Within r2SCAN+rVV10, the reaction O-H* + SiHCl3 → O-SiCl3* + H2 (first ligand exchange) on (101) surface of α-cristobalite SiO2 with 4.9 Q³ silanols per nm² (1.63 nm² cell) is found to have a position of the slab's highest filled level on the vacuum scale following the reaction and release of any volatile product of -8.18 eV, a slab ε_LUMO referenced to the vacuum level (after the step, any evolved gas removed) of -1.52 eV and a Δμz per cell (z outward, surface after the step minus surface before, any gaseous product removed) of 0.07 e Å.

Within scalar-relativistic LDA, an isolated pair of neutral W and Hg atoms (lowest electronic state found, head-on collision, by centre-of-mass energy) (remark: not checked against measurements) is found to have a minimum internuclear distance at a collision energy of 300 eV of 1.016 angstrom, a minimum internuclear distance at a collision energy of 1000 eV of 0.777 angstrom and a minimum internuclear distance at a collision energy of 3000 eV of 0.588 angstrom.

Within r2SCAN with HSE06 band edges, hafnium at the titanium position in tetragonal perovskite barium titanate (with the pure elements as reservoirs) (remark: the perfect host is probably unstable at 0 K; not checked against measurements) is found to have a formation energy for EF in the middle of the band gap of -1.03 eV and a favoured charge state with the Fermi energy at the middle of the band gap of 0.00 e.

P42/nmc tetragonal ZrO2, Zn on 3.12% of cation sites, compensating O vacancies on 1.56% of O sites (clamped to the polar phase's (111) plane at 0% biaxial strain, in its own lowest orientation, one quasi-random Zr31ZnO63 cell) was studied in r2SCAN (remark: not checked against measurements), where its pseudocubic short-axis length equals 5.095 angstrom, its intermediate axis length of the pseudocubic unit cell equals 5.097 angstrom and its longest edge of the pseudocubic cell equals 5.224 angstrom.

Within r2SCAN + Boltzmann transport with a constant mean free path, monoclinic SrIn4 (C2/m, no. 12) (r2SCAN structure, axes b < c < a) (remark: this method missed its lab check; the mean Hall coefficient's sign depends on the scattering that is assumed; the bands' parts of the mean Hall coefficient nearly cancel, so unequal scattering could change even its sign; so anisotropic that a polycrystal's value can lie far from the mean) is found to have a direction-averaged ordinary low-field Hall coefficient RH at 295 K (negative for electrons) of -1.12 ×10⁻¹⁰ m³/C.

the gas-phase reaction Al(CH3CH(CH3)O)(CH3)2 + HOSiH2OSiH2OH → Al(OSiH2OSiH2OH)(CH3)2 + CH3CH(CH3)OH (second reactant: a molecular model of a pair of neighbouring silanols; surface modeled: silica) was studied in ωB97X-D3(BJ), where its H-O Mayer bond order (longer reacting bond in the second reactant) equals 0.93.

an isolated Zr⁰–Cs⁰ atom pair (lowest electronic state found, relative to the separate atoms) was studied in scalar-relativistic PBE0 (remark: not checked against measurements), where its two-body interaction energy at 0.35 Å separation equals 8443.6 eV, its two-body interaction energy at 0.4 Å separation equals 5797.4 eV, its two-body interaction energy at 0.45 Å separation equals 4166.3 eV, its two-body interaction energy at 0.5 Å separation equals 3099.9 eV, its two-body interaction energy at 0.6 Å separation equals 1789.6 eV and its two-body interaction energy at 0.7 Å separation equals 1046.9 eV.

the reaction Ru(CH3CH)Cp(CO)2* → RuCp(CO)2* + CH3CH* on Ru(10-15) was studied in rev-vdW-DF2 (remark: this method missed its lab check), where its transition-state energy relative to the adsorbed reactant equals 0.01 eV.

A Cl atom (in CH3AlCl; bonded to Al, and to Ru of the surface) of reacted AlMeCl2 (split into CH3AlCl (on Ru) and Cl (on Al and Ru)) on clean RuAl(110) surface (coverage 1.00 per nm²) was studied in r2SCAN ΔSCF on r2SCAN+rVV10 geometries (remark: its lab check passed, but had no case like this; other products may be lower), where its Cl 2p3/2 binding energy (referenced to the Fermi level, calibrated to one measured line) equals 198.67 eV.

Within transition-state theory on rev-vdW-DF2//r2SCAN+rVV10, the reaction CH3O3S* + H2 → MeSO3H + H* at a full inhibitor layer of methanesulfonic acid (bound by MeSO3H + OH* → CH3SO3* + H2O; 3.6 per nm²) on amorphous Al2O3 with 7.2 OH per nm² (1.11 nm² cell, gas at 10 Pa) (remark: r2SCAN+rVV10 missed its lab check on layers' densities and losses; a lower path may exist; one patch of a glass that a learned potential made; the loss may only thin the layer; the reference surface relaxed to a lower form; the slab has a lower form) is found to have a log10 of net reaction events per site per second at 150 °C, disregarding competing reactions of -22.8, a log10 of net reaction events per site per second at 250 °C, disregarding competing reactions of -17.3, a log10 of net reaction events per site per second at 350 °C, disregarding competing reactions of -14.0 and a log10 of net reaction events per site per second at 450 °C, disregarding competing reactions of -11.6.

Co(PF3)4* → Co(PF3)3* + PF3* on Si-terminated CoSi2(111) was studied in harmonic transition-state theory on optB88-vdW//rev-vdW-DF2 (remark: the same calculation in rev-vdW-DF2 missed its lab check on barriers; the saddle is mainly another motion than the bond's breaking), where its log10 of the reverse rate constant in s⁻¹ at 300 °C, per site at unit coverages equals -7.8.

Within scalar-relativistic ωB97M-V, an isolated Cr⁰–Hg⁰ atom pair (lowest electronic state found, head-on collision, by centre-of-mass energy) (remark: not checked against measurements) is found to have a minimum internuclear distance at a collision energy of 1 eV of 2.231 angstrom, a minimum internuclear distance at a collision energy of 3 eV of 2.011 angstrom, a minimum internuclear distance at a collision energy of 10 eV of 1.726 angstrom, a minimum internuclear distance at a collision energy of 30 eV of 1.441 angstrom, a minimum internuclear distance at a collision energy of 100 eV of 1.128 angstrom and a minimum internuclear distance at a collision energy of 300 eV of 0.879 angstrom.

Within a collision-limit estimate on ωB97M-V//PBE0-D3(BJ), the gas-phase reaction ZnCl(OEt) → Zn(OEt) + Cl (remark: not checked against measurements) is found to have a common logarithm of an upper bound on the high-pressure-limit rate constant in s⁻¹ at 200 °C of -31.8, a common logarithm of an upper bound on the high-pressure-limit rate constant in s⁻¹ at 300 °C of -23.3 and a common logarithm of an upper bound on the high-pressure-limit rate constant in s⁻¹ at 400 °C of -17.3.

Within B2GP-PLYP-D3(BJ)//ωB97X-D3(BJ), gas-phase negative ion formation via e⁻ + ZrCl2(OH) → ZrCl(OH)⁻ + Cl (remark: not checked against measurements) is found to have a 0 K thermochemical threshold energy of 4.36 eV.

Within RPBE//rev-vdW-DF2, AlF2I* -> AlF2* + I* on γ-TiAl(110) with Al termination is found to have a transition-state energy relative to the adsorbed reactant of 0.23 eV and a transition-state level on the energy profile, with the gas-phase reactant as zero of -1.36 eV.

gaseous GaMe2(StBu) (name: (tert-butanethiolato)dimethylgallium) was studied in binary-encounter-Bethe (BEB) theory on Hartree-Fock orbitals with an ωB97M-V threshold (remark: not checked against measurements), where its maximum of the total ionization cross section σ_ion(E) for electron collisions equals 23.1 Å² and its incident electron energy at maximum ionization cross section equals 72 eV.

an unsupported (100) thin film of fluorite-structured CeO2 (Fm-3m) with 6 cation layers (with 1 H2O taken up on each face per 29 Å² cell) was studied in one-shot HSE06 on r2SCAN+rVV10 orbitals and geometries (remark: not checked against measurements; sensitive to the arrangement of H; one-shot gaps come out too wide in this compound; the k-mesh can miss a band edge), where its mean electron affinity χ of the two faces, referenced to the bulk conduction band minimum equals 2.79 eV.

Within harmonic transition-state theory on rev-vdW-DF2, the reaction CNH* → NH* + C* on Ni/Si-terminated NiSi(111) (remark: this method missed its lab check on barriers; the surface itself rearranges) is found to have a log10 of the reverse rate constant in s⁻¹ at 300 °C, per site at unit coverages of -2.7.

wurtzite AlN with Be on 6.25% of the cation sites and compensating vacancies on 2.08% of the N sites (stress-free, one quasi-random Al45Be3N47 cell, lowest unconstrained path found for polarization reversal in 48 formula units) was studied in r2SCAN (remark: not checked against measurements), where its ferroelectric switching energy barrier equals 77.0 meV per formula unit.

perovskite BaTiO3 with 5 Ti replaced by Zr in a supercell of 8 formula units (one quasi-random cell, stress-free, space group Pm, pseudocubic axes a ≤ b ≤ c) was studied in PBEsol (remark: not checked against measurements; functionals give different space groups), where its a-axis lattice constant equals 4.094 angstrom, its unit-cell edge length b equals 4.125 angstrom, its lattice constant c equals 4.126 angstrom, its volume per f.u. equals 69.68 Å^3, its average M–X–M angle between connected octahedra equals 172.6 degrees and its largest absolute difference between a cell angle and 90° equals 0.1 degrees.

Molybdenum at an interstitial site in normal spinel magnesium aluminate was studied in HSE06 (remark: this charge state isn't settled), where its dNN(Mo–O) at q = +5 equals 1.82 angstrom, its dNN(Mo–O) at q = +4 equals 1.99 angstrom, its dNN(Mo–O) at q = +3 equals 2.03 angstrom, its dNN(Mo–O) at q = +2 equals 2.09 angstrom, its dNN(Mo–O) at q = +1 equals 2.14 angstrom and its dNN(Mo–O) at q = -1 equals 1.95 angstrom.

Within r2SCAN, an O atom (bonded to 2 In and 1 Ga; 2.77 Å from the defect) at interstitial H (charge -1; as H on metal; nearest metals Zn at 1.7 Å, Ga at 1.7 Å, Ga at 3.1 Å, Ga at 3.4 Å and Zn at 3.5 Å) in a-InGaZnO (In:Ga:Zn = 2:2:1) (remark: such values missed their lab check; a learned potential made the glass; usually not the lowest form at this charge) is found to have an electric quadrupole coupling constant C_Q of the O-17 nucleus of 4.89 MHz and a quadrupolar asymmetry parameter ηQ of 0.84.

Within RPBE on r2SCAN+rVV10 geometries, single In atom on freestanding monolayer 1H-MoTe2 with a V_Mo defect (remark: not checked against measurements; a trap on the path costs more to leave; assumes that the spin changes freely; leaving the opening costs more) is found to have a through-sheet diffusion barrier from where the atom lands of 0.44 eV.

the reaction Ni(iPr-dad)* + O* → Ni(CH3CH(CH3)NCHCHNC(CH3)CH3)* + OH* on Ni(111) (iPr-dad: 1,4-diisopropyl-1,4-diazabutadiene) was studied in r2SCAN+rVV10//rev-vdW-DF2 (remark: the same calculation in rev-vdW-DF2 missed its lab check), where its reaction barrier referenced to the separately adsorbed reactants equals 0.71 eV.

Within BEEF-vdW on rev-vdW-DF2 geometries, an ordered monolayer of the thiol C4H10S (R-SH → RS* + ½ H2, R = butyl) on bare Rh(111) surface (4.6 molecules per nm², 2 per cell) (remark: not checked against measurements) is found to have a per-molecule reaction energy ΔEr (from the uncoated surface and gaseous reactant, ΔEr < 0 favorable) of -1.70 eV and a surface work function prior to functionalisation of 5.36 eV.

Within r2SCAN, substitutional N on the O site in amorphous In-Ga-O (In:Ga = 1:2) (at an O site originally bonded to Ga at 1.81 Å, Ga at 1.86 Å, In at 2.06 Å, Fermi level at the conduction band minimum, against ½N2 and ½O2) (remark: a learned potential made the glass; not checked against measurements, and a related check on crystals missed; one site in one model) is found to have a defect formation energy, q = +1 of 5.68 eV and a defect formation energy, q = -1 of 4.21 eV.

Within r2SCAN with HSE06 band edges, titanium at the silicon position in β-silicon nitride (remark: this method missed its lab check on levels) is found to have a zero-phonon line (ZPL) for hole capture at q = -1 of 3.90 eV, a reorganization energy for hole capture by the q = -1 defect of 0.76 eV, a mean phonon energy Eph for capture of a hole by the -1 charge state of 103 meV, a Huang–Rhys factor (lower bound) for hole capture in the -1 charge state of 7.4, a classical barrier height Eb for nonradiative h⁺ capture at q = -1 of 3.28 eV and a luminescence band width at room temperature for capture of a hole by the defect with charge -1 of 0.67 eV.

LuPt2Si2 (I4/mmm) was studied in r2SCAN (remark: not checked against measurements; the lattice has imaginary phonons at 295 K in one or more functionals), where its ballistic conductance per unit area across the (001) plane equals 0.722 ×10¹⁵ S/m², its ballistic conductance per unit area across the (100) plane equals 0.619 ×10¹⁵ S/m², its ballistic conductance per unit area across the (110) plane equals 0.606 ×10¹⁵ S/m², its ballistic conductance per unit area across the (101) plane equals 0.650 ×10¹⁵ S/m², its ballistic conductance per unit area across the (111) plane equals 0.625 ×10¹⁵ S/m² and its average Sharvin conductance per unit area over all plane orientations equals 0.667 ×10¹⁵ S/m².

the gas-phase reaction Zr(CH3O)(MeCp)2(CH3) → Zr(CH3O)(MeCp)2 + CH3 was studied in a collision-limit estimate on ωB97M-V//PBE0-D3(BJ) with Lindemann falloff (remark: not checked against measurements), where its log10 of an upper bound on the rate constant in s⁻¹ at 300 °C, in 100 Pa of N2 equals -3.7.

Within transition-state theory on optB88-vdW//r2SCAN+rVV10, the reaction [C5H14NSi]* + AlEt3 → Et* + [C5H14NSi]AlEt2* (AlEt3 = triethylaluminium) at a full inhibitor layer of (dimethylamino)trimethylsilane (bound by SiMe3(NMe2) → SiC5H14N* + ½ H2; 2.0 per nm²) on bare W(110) (1.48 nm² cell, gas at 10 Pa) (remark: not checked against measurements; with estimated vibrations) is found to have a log10 of the rate constant from the adsorbed state in s⁻¹ at 250 °C of -7.3.

a 5-atom Mn cluster on monolayer MoS2 (lowest form found, unreacted with the surface) was studied in r2SCAN+rVV10 (remark: this method missed its lab check), where its cluster binding energy per atom vs. separated adatoms on the surface (positive = bound) equals 0.81 eV and its per-atom atomization energy of the supported cluster, to free atoms and the bare surface equals 1.86 eV.

the Si(NH2)3-NHSi(OH)3 + H3O⁺ acid hydrolysis reaction in water (Si–N cleavage, silicon nitride cluster model) (3 further explicit waters, etchant at 1 mol/L, associative path) was studied in ωB97M-V/C-PCM//B3LYP-D4 (remark: this method missed its lab check), where its G_rel of the 4th TS (3 hydrogen transfers, 25 °C, zero at separated reactants) equals -3.9 kJ/mol, its G(INT4, adduct) − G(separated reactants) at 25 °C equals -50.0 kJ/mol, its Gibbs energy of the hydrogen-transfer transition state TS5 referenced to infinitely separated reactants at 25 °C equals -46.8 kJ/mol, its relative Gibbs energy of intermediate 5 (adduct, 25 °C, separated reactants = 0) equals -52.5 kJ/mol, its Gibbs free energy of TS6 (Si-N bond cleavage) relative to the separated reactants at 25 °C equals -37.9 kJ/mol and its Gibbs free energy change from the separated reactants to the product complex at 25 °C equals -140.8 kJ/mol.